Simulation summary

1. Sc2NiPtSe7 in #74: PBEsol energy of mixing ΔE_mix (reference states: Sc2Ni2Se7 and Sc2Pt2Se7, both in space group Fd-3m) 5.220 meV per atom